Calculated properties

Formula & Symmetry & System & Functional & Remark & Substitution energy [eV] \\
\hline
hexagonal Hf₄SbAs₂P & No. 187 & Pb_Sb center, substituted fraction x = 1/4 & HSE06 & doubtful & 1.37 \\
K4ZnAsP & R3m & Rb substituting for K (next to 3 As, 6 K and 1 P), 1 in 16 & r2SCAN & - & 0.08 \\
defect chalcopyrite zinc aluminum telluride & - & Hg_Al center (site 2 of 2), substituted fraction x = 1/10 & PET-OMat-S+D3(BJ) (machine-learned potential) & - & 1.16 \\
tetragonal K₅PdO₂I & No. 123 & Ca_K center (14-fold site), substituted fraction x = 1/20 & r2SCAN+SOC & - & -0.51 \\